Calculated properties

HSE06 predicts that interstitial H near the interface of SiO2 with the polar 4H-SiC faces, (0001) and (000-1) (4.1 Å into the amorphous SiO2 from interface 2, the C face, (000-1), of 4H-SiC against SiO2, bonded to 1 O at charge +1, bonded to 1 Si at charge -1) (remark: one site in one model; shallow levels aren't counted) has a favored charge state with the Fermi energy at the 4H-SiC VBM of 1 e and a defect charge state with the Fermi level at the conduction band edge of 4H-SiC of -1 e. r2SCAN gives a missing O atom near the interface of Al2O3 with 4H-SiC(0001) (4.8 Å into the amorphous Al2O3 from interface 1, the Si face, (0001), of 4H-SiC against Al2O3, at a site bonded to 4 Al) (remark: one site in one model; shallow levels aren't counted; a lower structure may be missing) a favored charge state with the Fermi energy at the 4H-SiC VBM of 2 e and a defect charge state with the Fermi level at the conduction band edge of 4H-SiC of 0.00 e.